free-standing (011) slab of polar orthorhombic (Pca21) Hf0.5Zr0.5O2 with 8 cation layers, polar axis c, Hf and Zr in alternate planes, with 5 H2O taken up on each face per 37 Å² cell / PBEsol on r²SCAN+rVV10 geometries (remark: the same calculation in r2SCAN+rVV10 missed its lab check; includes the effect of the field from its faces' net charge; rough, as the bare film leaves this phase) / mean H2O uptake energy per molecule, relative to the adsorbate-free film (negative if downhill): -0.949 eV
a free-standing (001) film of 6 cation layers cut from polar orthorhombic (Pca21) ZrO2, polar axis c, with 2 H2O taken up on each face per 27 Å² cell, faces named by its polarization as cut / r²SCAN+rVV10 (remark: this method missed its lab check; the film left that phase as it relaxed, and what it became depends on the search; rough, as the bare film leaves this phase) / mean H2O uptake energy per molecule, relative to the adsorbate-free film (negative if downhill): -1.685 eV
unsupported 8-cation-layer HfO2 (100) slab cleaved from the tetragonal P42/nmc phase, indexed on a 3.6 × 3.6 × 5.2 Å cell, with 1 × (O replaced by 2 Cl) on each face per 37 Å² cell / one-shot HSE06 on r²SCAN+rVV10 orbitals and geometries (remark: not checked against measurements; it may have no barrier to the lower form; rough, as the bare film leaves this phase; only metastable) / total-energy change per oxygen atom of the bare film replaced by 2 Cl, with uptake of HCl and release of H2O (exothermic if negative): -1.656 eV